At the DFT-r2SCAN level, LaAuCd(0001) surface (space group P-62m) shows a surface energy γ of 1.02 J m-2. At the r2SCAN+rVV10 level, Ga3O3N(02-21) surface (space group R-3m) (remark: may be polar) shows a surface energy γ of 2.15 J m-2.